DFT results

Task: estimate the r2SCAN meta-GGA result for HfCuAs₂ (No. 129).
Answer: volume-specific absorption cross-section σ_abs/V of a small sphere in H₂O (400–700 nm) 13 μm²/μm³ and volume-specific absorption cross-section σ_abs/V of a small sphere in H₂O (700–1350 nm) 4.3 μm²/μm³

Q: What does r2SCAN meta-GGA give for MgNi6Ge6 (P6/mmm)?
A: The volume-specific absorption cross-section σ_abs/V of a small sphere in H₂O (400–700 nm) is 15 μm²/μm³ and the volume-specific absorption cross-section σ_abs/V of a small sphere in H₂O (700–1350 nm) is 4.9 μm²/μm³.

Q: What does r2SCAN meta-GGA give for Ba₂Rh₃AuSn₄ (No. 115)?
A: The volume-specific absorption cross-section σ_abs/V of a small sphere in H₂O (400–700 nm) is 30 μm²/μm³ and the volume-specific absorption cross-section σ_abs/V of a small sphere in H₂O (700–1350 nm) is 6.7 μm²/μm³.

Task: estimate the r2SCAN meta-GGA result for Ca2Pd2AgAu5 (P4/mbm).
Answer: volume-specific absorption cross-section σ_abs/V of a small sphere in H₂O (400–700 nm) 26 μm²/μm³ and volume-specific absorption cross-section σ_abs/V of a small sphere in H₂O (700–1350 nm) 5.5 μm²/μm³

Q: What does r2SCAN meta-GGA give for Rh₃AuGa₂ (No. 123)?
A: The volume-specific absorption cross-section σ_abs/V of a small sphere in H₂O (400–700 nm) is 17 μm²/μm³ and the volume-specific absorption cross-section σ_abs/V of a small sphere in H₂O (700–1350 nm) is 5.6 μm²/μm³.

Task: estimate the r2SCAN meta-GGA result for Pd₂AuIn₂ (No. 36).
Answer: volume-specific absorption cross-section σ_abs/V of a small sphere in H₂O (400–700 nm) 22 μm²/μm³ and volume-specific absorption cross-section σ_abs/V of a small sphere in H₂O (700–1350 nm) 4.5 μm²/μm³

Task: estimate the r2SCAN meta-GGA result for TiMnRuIr (No. 216).
Answer: volume-specific absorption cross-section σ_abs/V of a small sphere in H₂O (400–700 nm) 7.7 μm²/μm³ and volume-specific absorption cross-section σ_abs/V of a small sphere in H₂O (700–1350 nm) 3.2 μm²/μm³

Task: estimate the r2SCAN meta-GGA result for Ca₂Pd₃Al₅ (No. 72).
Answer: volume-specific absorption cross-section σ_abs/V of a small sphere in H₂O (400–700 nm) 26 μm²/μm³ and volume-specific absorption cross-section σ_abs/V of a small sphere in H₂O (700–1350 nm) 4.6 μm²/μm³

Task: estimate the r2SCAN meta-GGA result for AgPd₂Se₄ (No. 227).
Answer: volume-specific absorption cross-section σ_abs/V of a small sphere in H₂O (400–700 nm) 18 μm²/μm³ and volume-specific absorption cross-section σ_abs/V of a small sphere in H₂O (700–1350 nm) 5.8 μm²/μm³

Task: estimate the r2SCAN meta-GGA result for BaAg₄Al₉ (No. 140).
Answer: volume-specific absorption cross-section σ_abs/V of a small sphere in H₂O (400–700 nm) 12 μm²/μm³ and volume-specific absorption cross-section σ_abs/V of a small sphere in H₂O (700–1350 nm) 3.0 μm²/μm³

Task: estimate the r²SCAN+rVV10 result for GeSe2F5 (C2/m).
Answer: volume-specific absorption cross-section σ_abs/V of a small sphere in H₂O (400–700 nm) 2.8 μm²/μm³ and volume-specific absorption cross-section σ_abs/V of a small sphere in H₂O (700–1350 nm) 6.2 μm²/μm³

Task: estimate the r2SCAN meta-GGA result for Pd₂Ge (No. 129).
Answer: volume-specific absorption cross-section σ_abs/V of a small sphere in H₂O (400–700 nm) 16 μm²/μm³ and volume-specific absorption cross-section σ_abs/V of a small sphere in H₂O (700–1350 nm) 3.9 μm²/μm³

Task: estimate the r2SCAN meta-GGA result for Sc₄Rh₃Au (No. 123).
Answer: volume-specific absorption cross-section σ_abs/V of a small sphere in H₂O (400–700 nm) 24 μm²/μm³ and volume-specific absorption cross-section σ_abs/V of a small sphere in H₂O (700–1350 nm) 5.5 μm²/μm³

Q: What does r2SCAN meta-GGA give for MgIn₄Bi (No. 63)?
A: The volume-specific absorption cross-section σ_abs/V of a small sphere in H₂O (400–700 nm) is 6.2 μm²/μm³ and the volume-specific absorption cross-section σ_abs/V of a small sphere in H₂O (700–1350 nm) is 1.6 μm²/μm³.

Task: estimate the r2SCAN meta-GGA result for TaRu2 (Pnma).
Answer: volume-specific absorption cross-section σ_abs/V of a small sphere in H₂O (400–700 nm) 7.6 μm²/μm³ and volume-specific absorption cross-section σ_abs/V of a small sphere in H₂O (700–1350 nm) 3.5 μm²/μm³

Q: What does r2SCAN meta-GGA give for Ti₃W₃B₄ (No. 38)?
A: The volume-specific absorption cross-section σ_abs/V of a small sphere in H₂O (400–700 nm) is 11 μm²/μm³ and the volume-specific absorption cross-section σ_abs/V of a small sphere in H₂O (700–1350 nm) is 4.5 μm²/μm³.

Task: estimate the r2SCAN meta-GGA result for ScPd2Si3 (C2/m).
Answer: volume-specific absorption cross-section σ_abs/V of a small sphere in H₂O (400–700 nm) 15 μm²/μm³ and volume-specific absorption cross-section σ_abs/V of a small sphere in H₂O (700–1350 nm) 7.0 μm²/μm³

Task: estimate the r2SCAN meta-GGA result for ScNbC₂ (No. 194).
Answer: volume-specific absorption cross-section σ_abs/V of a small sphere in H₂O (400–700 nm) 20 μm²/μm³ and volume-specific absorption cross-section σ_abs/V of a small sphere in H₂O (700–1350 nm) 5.1 μm²/μm³

Task: estimate the r2SCAN meta-GGA result for CoIrAl₂ (No. 123).
Answer: volume-specific absorption cross-section σ_abs/V of a small sphere in H₂O (400–700 nm) 17 μm²/μm³ and volume-specific absorption cross-section σ_abs/V of a small sphere in H₂O (700–1350 nm) 7.4 μm²/μm³

Q: What does r2SCAN meta-GGA give for LaCo₁₃ (No. 226)?
A: The volume-specific absorption cross-section σ_abs/V of a small sphere in H₂O (400–700 nm) is 12 μm²/μm³ and the volume-specific absorption cross-section σ_abs/V of a small sphere in H₂O (700–1350 nm) is 4.6 μm²/μm³.

Task: estimate the r2SCAN meta-GGA result for Mg₅Pd₄Pt (No. 123).
Answer: volume-specific absorption cross-section σ_abs/V of a small sphere in H₂O (400–700 nm) 28 μm²/μm³ and volume-specific absorption cross-section σ_abs/V of a small sphere in H₂O (700–1350 nm) 3.4 μm²/μm³

Q: What does r2SCAN meta-GGA give for LaAsO (P21/m)?
A: The volume-specific absorption cross-section σ_abs/V of a small sphere in H₂O (400–700 nm) is 5.0 μm²/μm³ and the volume-specific absorption cross-section σ_abs/V of a small sphere in H₂O (700–1350 nm) is 9.4 μm²/μm³.

Q: What does r2SCAN meta-GGA give for HfAl2 (I41/amd)?
A: The volume-specific absorption cross-section σ_abs/V of a small sphere in H₂O (400–700 nm) is 12 μm²/μm³ and the volume-specific absorption cross-section σ_abs/V of a small sphere in H₂O (700–1350 nm) is 4.6 μm²/μm³.

Task: estimate the r2SCAN meta-GGA result for NaPd₃Sn₂ (No. 183).
Answer: volume-specific absorption cross-section σ_abs/V of a small sphere in H₂O (400–700 nm) 23 μm²/μm³ and volume-specific absorption cross-section σ_abs/V of a small sphere in H₂O (700–1350 nm) 5.2 μm²/μm³

Q: What does r2SCAN meta-GGA give for MgNbPt₆ (No. 123)?
A: The volume-specific absorption cross-section σ_abs/V of a small sphere in H₂O (400–700 nm) is 7.7 μm²/μm³ and the volume-specific absorption cross-section σ_abs/V of a small sphere in H₂O (700–1350 nm) is 2.9 μm²/μm³.

Task: estimate the r2SCAN meta-GGA result for LaMg₂N₂ (No. 164).
Answer: volume-specific absorption cross-section σ_abs/V of a small sphere in H₂O (400–700 nm) 13 μm²/μm³ and volume-specific absorption cross-section σ_abs/V of a small sphere in H₂O (700–1350 nm) 21 μm²/μm³

Task: estimate the r2SCAN meta-GGA result for MgZr₂Pd₃ (No. 123).
Answer: volume-specific absorption cross-section σ_abs/V of a small sphere in H₂O (400–700 nm) 27 μm²/μm³ and volume-specific absorption cross-section σ_abs/V of a small sphere in H₂O (700–1350 nm) 4.5 μm²/μm³

Task: estimate the r2SCAN meta-GGA result for BaSr2In3 (P4/mmm).
Answer: volume-specific absorption cross-section σ_abs/V of a small sphere in H₂O (400–700 nm) 30 μm²/μm³ and volume-specific absorption cross-section σ_abs/V of a small sphere in H₂O (700–1350 nm) 7.1 μm²/μm³

Task: estimate the r2SCAN meta-GGA result for Ca₂AuIn₇ (No. 115).
Answer: volume-specific absorption cross-section σ_abs/V of a small sphere in H₂O (400–700 nm) 11 μm²/μm³ and volume-specific absorption cross-section σ_abs/V of a small sphere in H₂O (700–1350 nm) 4.4 μm²/μm³

Task: estimate the r2SCAN meta-GGA result for Ca3Cu3Ga8 (Immm).
Answer: volume-specific absorption cross-section σ_abs/V of a small sphere in H₂O (400–700 nm) 12 μm²/μm³ and volume-specific absorption cross-section σ_abs/V of a small sphere in H₂O (700–1350 nm) 4.0 μm²/μm³

Q: What does r2SCAN meta-GGA give for NiAuSn (No. 62)?
A: The volume-specific absorption cross-section σ_abs/V of a small sphere in H₂O (400–700 nm) is 16 μm²/μm³ and the volume-specific absorption cross-section σ_abs/V of a small sphere in H₂O (700–1350 nm) is 5.3 μm²/μm³.

Q: What does r²SCAN+rVV10 give for La2SbTe (R-3m)?
A: The volume-specific absorption cross-section σ_abs/V of a small sphere in H₂O (400–700 nm) is 10 μm²/μm³ and the volume-specific absorption cross-section σ_abs/V of a small sphere in H₂O (700–1350 nm) is 15 μm²/μm³.